orthorhombic NiPdTe(111) in Pnma, spin-unpolarized by PBEsol => work function Φ 4.74 eV
Hf4SnN3 in P63/mmc, (0001) surface by r2SCAN => work function Φ 4.84 eV
CrSnO2 in R-3m, (01-18) surface by r2SCAN => work function Φ 3.49 eV
δ-AuSn(10-11) in P63/mmc by r2SCAN => work function Φ 4.52 eV
Co2TaAl in Fm-3m, (110) surface by r2SCAN => work function Φ 4.63 eV
orthorhombic La3AgSn3(001) in Cmcm by r2SCAN => work function Φ 3.21 eV
CoAs in P63/mmc, (10-12) surface by r2SCAN+rVV10 => work function Φ 5.20 eV
rhombohedral Lu2FeAl3(01-15) in R-3m by r2SCAN => work function Φ 3.72 eV
tetragonal TiBi2(312) in I4/mcm by r2SCAN => work function Φ 4.20 eV
orthorhombic Ni2GaS3(100) in Pnma by r2SCAN => work function Φ 5.47 eV
orthorhombic La2NiSn4(100) in Amm2, spin-unpolarized by r2SCAN => work function Φ 3.50 eV
AgAuSe in C2/m, (20-1) surface by r2SCAN => work function Φ 5.04 eV